Simulation summary

triclinic HgIn<sub>6</sub>Te<sub>4</sub> (P-1, No. 2), (101) slab by r2SCAN+rVV10 → surface energy γ 0.43 J m⁻²
Ag5BiF8 (I-4m2), (211) surface by r²SCAN → surface energy γ 0.45 J m⁻²
MgTiPt2 (Fm-3m), (221) surface by GGA-PBEsol → surface energy γ 1.54 J m⁻²
orthorhombic Ag<sub>2</sub>Zr(SeO<sub>3</sub>)<sub>2</sub>F<sub>2</sub> (Cmce, No. 64), (131) slab by r²SCAN → surface energy γ 0.44 J m⁻²
rhombohedral TlBO<sub>2</sub> (R-3c, No. 167), (01-12) slab by r2SCAN+rVV10 → surface energy γ 0.30 J m⁻²
GeMoO4 (Cmmm), (021) surface by r2SCAN+U → surface energy γ 1.42 J m⁻²
cubic Fe<sub>6</sub>Ga<sub>2</sub>N (Fm-3m, No. 225), (311) slab by r²SCAN → surface energy γ 1.68 J m⁻²
cubic Cu<sub>3</sub>TaTe<sub>2</sub>Se<sub>2</sub> (F-43m, No. 216), (310) slab by r2SCAN+rVV10 → surface energy γ 0.74 J m⁻²
orthorhombic W<sub>4</sub>BeB<sub>4</sub> (Cmcm, No. 63), (111) slab by GGA-PBEsol → surface energy γ 2.70 J m⁻²
LaAl2 (P6/mmm), (11-22) surface by r²SCAN → surface energy γ 1.12 J m⁻²
tetragonal Zr<sub>4</sub>BN (P-4m2, No. 115), (101) slab by r²SCAN → surface energy γ 2.04 J m⁻²
rhombohedral ZnSnF<sub>6</sub> (R-3, No. 148), (01-12) slab by r2SCAN+rVV10 (remark: may be polar) → surface energy γ 1.86 J m⁻²
CsScHf3N5 (P2/m), (001) surface by r2SCAN+rVV10 → surface energy γ 0.04 J m⁻²
orthorhombic Cd<sub>2</sub>ZnO<sub>3</sub> (Imm2, No. 44), (100) slab by r²SCAN → surface energy γ 0.92 J m⁻²
tetragonal BaRhPdInPb (P4/nmm, No. 129), (103) slab by r²SCAN → surface energy γ 0.82 J m⁻²
MnCo5Pt4 (C2), (20-1) surface by r²SCAN → surface energy γ 1.96 J m⁻²
tetragonal BiCuBr<sub>4</sub> (P4<sub>1</sub>22, No. 91), (110) slab by r²SCAN → surface energy γ 0.12 J m⁻²
Li6Ca3MgP2N8 (Pm), (201) surface by r²SCAN → surface energy γ 1.05 J m⁻²
AgScHfSe2S2 (P4122), (102) surface by r²SCAN (remark: may be polar) → surface energy γ 0.69 J m⁻²
monoclinic Ag2HgSnTe2S2 (C2), (20-1)-oriented surface by r2SCAN+rVV10 (remark: perhaps lowered by a distortion) → surface energy γ 0.42 J m⁻²
triclinic Dy<sub>15</sub>AsO<sub>24</sub> (P1, No. 1), (111) slab by r²SCAN (remark: may be polar) → surface energy γ 1.07 J m⁻²
tetragonal TaSiAs (P4/nmm, No. 129), (001) slab by r²SCAN → surface energy γ 0.93 J m⁻²
monoclinic LiLu<sub>2</sub>CuSe<sub>4</sub> (P2<sub>1</sub>/c, No. 14), (010) slab by r²SCAN (remark: perhaps lowered by a distortion) → surface energy γ 0.43 J m⁻²
monoclinic Mg<sub>6</sub>TiO<sub>8</sub> (C2/m, No. 12), (112) slab by r²SCAN → surface energy γ 1.03 J m⁻²
orthorhombic Sc<sub>2</sub>Ta<sub>3</sub>Ge<sub>4</sub> (Pnma, No. 62), (100) slab by r²SCAN → surface energy γ 1.99 J m⁻²
cubic GeS<sub>2</sub> (I2<sub>1</sub>3, No. 199), (111) slab by r2SCAN+rVV10 → surface energy γ 0.35 J m⁻²
trigonal Zn<sub>26</sub>SnTe<sub>27</sub> (P3m1, No. 156), (21-30) slab by r2SCAN+rVV10 → surface energy γ 0.47 J m⁻²
triclinic Ag<sub>23</sub>PbHgO<sub>4</sub>(PO<sub>4</sub>)<sub>7</sub> (P1, No. 1), (001) slab by r²SCAN (remark: perhaps lowered by a distortion) → surface energy γ 0.50 J m⁻²
orthorhombic TaVMo<sub>4</sub> (Cmmm, No. 65), (331) slab by r²SCAN → surface energy γ 3.22 J m⁻²
orthorhombic AgRh<sub>2</sub>F<sub>7</sub> (Imma, No. 74), (110) slab by r²SCAN (remark: may be polar) → surface energy γ 0.73 J m⁻²
orthorhombic PdPtCdBi (Cmcm, No. 63), (131) slab by r²SCAN → surface energy γ 0.82 J m⁻²
orthorhombic GaSnTaO<sub>6</sub> (Pbcn, No. 60), (131) slab by r²SCAN → surface energy γ 1.38 J m⁻²